Compound & System & Method & Remark & Result \\
\hline
aminated m-HfO$_{2}$(001) surface with bridging NH$_{2}$ and bridging OH coverages of 3.8 and 3.8 nm⁻², respectively & O atom (bonded to H and C; donating an H bond to O) of intact adsorbed hexafluoroacetylacetone (enol), adsorbate coverage of 0.95 per nm² & r2SCAN on r2SCAN+rVV10 geometries & the surface is metastable, as it has a lower form; at best metastable, as a reacted form is lower; a bond of the surface opens & Bader charge on O in the ground state -1.21 e; O Bader charge (core-hole state, incl. hole charge) -0.72 e; Bader electrons gained by the adsorbate upon core-hole creation (overestimates the charge transfer) 0.16 \\
bare (-111) surface of monoclinic ZrO$_{2}$ & surface O atom (bonded to 2 Zr, and to Mo of the adsorbate; 0.1 Å above the adsorbate-free surface's top heavy atom) beside intact adsorbed MoOCl4, adsorbate coverage of 0.75 per nm² & r2SCAN on r2SCAN+rVV10 geometries & partly dissociated, with a bond stretched by over 18% & Bader charge on O in the ground state -1.10 e; O Bader charge (core-hole state, incl. hole charge) -0.74 e \\